1. vanadium pentoxide in Cc: GGA-PBEsol mean distance from V to its nearest neighbour 1.632 Å